First-principles data

r2SCAN+rVV10 run on slab model of the orthorhombic Pca21 Hf0.5Zr0.5O2 (111) surface (free-standing, 5 cation layers), polar along c, Hf and Zr ordered in alternate layers, positive face carrying 1 extra NH2⁻ and negative face 1 extra H⁺ per 45 Å² (remark: not checked against measurements; sensitive to the arrangement of H; the k-mesh can miss a band edge) finished: electron affinity of the P+ face measured from the bulk E_C = 2.08 eV, bulk-referenced electron affinity (negative polarization face) = 1.87 eV
HSE06 on r2SCAN+rVV10 geometries run on vacuum-separated ZrO2 (011) slab containing 8 cation layers and constructed from the monoclinic structure (space group P21/c), each face with 1 O exchanged for NH per 38 Å² (remark: not checked against measurements; sensitive to the arrangement of H; the k-mesh can miss a band edge) finished: average bulk-based EA of the two surfaces = 1.76 eV
one-shot HSE06 on r2SCAN+rVV10 orbitals and geometries run on free-standing (112) slab of tetragonal (P42/nmc) HfO2 with 8 cation layers, Miller indices referred to a 3.6 × 3.6 × 5.2 Å cell, 3 H2O adsorbed per 36 Å² surface cell on each side (remark: not checked against measurements; it may have no barrier to the lower form; some molecules are loosely bound and turn easily; sensitive to the arrangement of H; only metastable; the k-mesh can miss a band edge) finished: average bulk-based EA of the two surfaces = 0.65 eV